{"compound": "clean W(100)", "system": "one impact of a neutral 8 eV He atom, incident along the normal, on a line that passes 1.19 Å from W at the top and 1.11 Å from W 1.5 Å below the top, slab at 0 K, at the moment of the greatest force on the projectile", "method": "r2SCAN molecular dynamics", "remark": "one trajectory, not a mean", "force on the incident particle [eV/Å]": 13.4, "separation between the projectile and its nearest W neighbour [Å]": 1.43, "depth of the projectile relative to the highest host atom (positive below, negative above) [Å]": -0.70, "instantaneous projectile kinetic energy [eV]": 4.01}
{"compound": "α-quartz SiO2", "system": "interstitial O neighboring Zr substituting for Si, charge +2, spin 1, about C1 symmetry, nucleus: O with 1 O at 1.22 Å and 1 Si at 1.91 Å, 1.22 Å from the atom with the most spin", "method": "HSE06", "N_p↑ − N_p↓ in the atom's PAW sphere [electrons]": 0.578}
{"compound": "IrAl3", "space_group": "P63/mmc", "method": "RPBE//rev-vdW-DF2", "remark": "not checked against measurements", "Gibbs energy of formation, harmonic approximation, 200 °C [eV/atom]": -0.634, "Gibbs energy of formation, harmonic approximation, 300 °C [eV/atom]": -0.632, "Gibbs energy of formation, harmonic approximation, 400 °C [eV/atom]": -0.629}
{"compound": "c-BN", "system": "Zr substituting for B, q = +1, defect density 1×10²⁰ cm⁻³, without phonon-carrier scattering", "method": "PBEsol (partly with r2SCAN force constants) + T-matrix and Boltzmann transport", "remark": "the same calculation in r2SCAN missed its lab check on dopants that give free carriers; from a small supercell, whose images affect the defect strongly", "κ_lat at room temperature with the defects modeled as pure mass disorder [W m⁻¹ K⁻¹]": 349}
{"compound": "gas-phase dissociative ionization e⁻ + GeH2(NMe2) → GeH(NMe2)⁺ + H + 2 e⁻", "method": "B2GP-PLYP-D3(BJ)//ωB97X-D3(BJ)", "remark": "not checked against measurements", "thermochemical threshold at 0 K [eV]": 9.85}
{"compound": "ZnO:Y (P63mc, [Y] = 1.2×10²¹ cm⁻³, 2.78% of Zn sites)", "system": "periodically repeated neutral dopants, lattice constants fixed at the undoped r2SCAN values, no SOC", "method": "TASK on r2SCAN geometries", "remark": "the same calculation in HSE06 missed its lab check", "calculated E_g(doped) − E_g(undoped), taken between host-like band edges [eV]": -0.004}
{"compound": "the gas-phase reaction InH2(OMe) → InH + MeOH", "method": "PBE0-D3(BJ)", "magnitude of the imaginary frequency at the transition state [cm-1]": 1290, "r‡(In···H), breaking [Å]": 1.768, "r‡(In···O), breaking [Å]": 2.173, "r‡(O···H), forming [Å]": 1.512}
{"compound": "O_S in free-standing monolayer 1T-SnS2", "method": "r2SCAN+rVV10", "remark": "a lower bound, as the guest's own compounds aren't counted; not checked against measurements", "E_form of the neutral defect, Sn-rich, O reference: O2 gas [eV]": -2.20, "E_form of the neutral defect, S-rich, O reference: O2 gas [eV]": -1.51}
{"compound": "unsupported (100) nanosheet of 8 cation layers taken from cubic rock-salt MgO (Fm-3m)", "system": "(2×2) cell, 1 H2O(ads)/35 Å² on each side", "method": "one-shot HSE06 on r2SCAN+rVV10 orbitals and geometries", "remark": "not checked against measurements; sensitive to the arrangement of H", "Δ(E_vac − E_VBM) relative to the bare film (bulk VBM, mean of the two faces) [eV]": 0.09}
{"compound": "amorphous silicon nitride with excess silicon and 13 at.% incorporated H (SiN:H, simulated as Si52N56H16)", "system": "reaction Si-N + H2 → Si-H + H-N of one molecule with one Si-N bond, activated complex at one 1.85 Å bond selected for a low-lying TS, attacked Si centre with 4 N ligands, departing N linked to 3 Si at 110° and 131° to that bond", "method": "r2SCAN+rVV10", "remark": "the glass is a bond-switching model", "net charge on the attacked Si by Bader partitioning [e]": 3.04, "Bader charge on the leaving N atom [e]": -2.15, "q_Bader(attacking H of the molecule) [e]": -0.37, "Bader charge q(H) of the transferred atom [e]": 0.23}
{"compound": "amorphous HfO2 film surface with an areal OH density of 6.7/nm²", "system": "reaction Hthd → thd* + H* (by O-H scission; Hthd = 2,2,6,6-tetramethyl-3,5-heptanedione (enol)), cell footprint 2.39 nm²", "method": "r2SCAN+rVV10", "remark": "not checked against measurements; one patch of a glass that a learned potential made; other bonds change too", "E(adsorbed products) − E(separated reactants) [eV]": -1.81}
{"compound": "amorphous indium gallium zinc oxide with an atomic ratio of In:Ga:Zn = 10:1:1", "system": "In atom (neighbours O at 2.09, 2.10, 2.13, 2.26 and 2.27 Å; nearest metal In at 3.23 Å; 2.27 Å from the defect) at an O vacancy (charge +1; the missing O was bonded to 3 In; nearest metals In at 2.0 Å, In at 2.2 Å, In at 2.3 Å, In at 3.1 Å and In at 3.6 Å)", "method": "r2SCAN", "remark": "a learned potential made the glass; it may ionize in a larger cell; this form is never the stable one in HSE06", "spin-up minus spin-down s-electron count in the atomic PAW sphere [electrons]": 0.010, "n_p↑ − n_p↓ within the atomic PAW sphere [electrons]": 0.009, "l = 2 spin population in the atom's PAW augmentation sphere [electrons]": 0.003}
{"compound": "reaction Hf(N(CH3)2)2(NH)* → Hf(HN(CH3)2)(N(CH3)2)N* on Hf/N-terminated HfN(100)", "method": "rev-vdW-DF2", "remark": "the program warned about an electronic state", "d(N–H) at the transition state for the bond being cleaved [Å]": 1.36, "d(N–H) at the transition state for the incipient bond [Å]": 1.34, "ν‡ (magnitude of the imaginary frequency, fixed slab) [cm-1]": 1490, "net QTAIM charge on the adsorbate in the transition state [e]": -0.57, "ZPE correction to E_a,fwd [eV]": -0.08}
{"compound": "TaSi2", "space_group": "P6222", "system": "randomly placed Ta vacancies, 5.8 per 100 lattice sites, or 17% of the Ta sites", "method": "r2SCAN on PBEsol geometries", "approximate relative contribution of tantalum to the PDOS at E_F [%]": 75, "approximate relative contribution of silicon to the PDOS at E_F [%]": 25}
{"compound": "clean Ru(0001)", "system": "bis(ethylcyclopentadienyl)ruthenium adsorbed on a full inhibitor layer of hexafluoroacetylacetone (enol) (bound by Hhfac → C5HO2F6* + ½ H2; 2.5 per nm²), less one molecule per cell,, 1.57 nm² supercell, gas pressure 10 Pa", "method": "transition-state theory on optB88-vdW//r2SCAN+rVV10", "remark": "not checked against measurements; with estimated vibrations", "log10 of the equilibrium fractional coverage by the intact molecule at 250 °C, ignoring reactions": -0.1}
{"compound": "gas-phase reaction [Ga(vinyl)Cl2]2 → 2 Ga(vinyl)Cl2", "method": "ωB97M(2)//PBE0-D3(BJ)", "remark": "not checked against measurements", "enthalpy change of dissociation at 298 K [kJ mol⁻¹]": 91.7}